Simulation summary

[PBEsol on HSE06 geometries] monoclinic hafnia (space group #14), scandium on the hafnium site, defect charge 0, electron spin 1/2, point symmetry ~C1 (remark: a lower, rearranged state exists): spin population summed over all Hf atoms = -0.04 electrons, spin population summed over all O atoms = 1.05 electrons, spin population summed over all Sc atoms = -0.01 electrons